DFT results

Task: estimate the rev-vdW-DF2 result for ordered CdGe0.5Sn1.5Se3 (C2/m) (remark: doubtful: the cell and its end members may not have kept one structure).
Answer: energy of mixing from CdSnSe2 and GeSnSe2 in the P4/mmm structure 5.289 meV/atom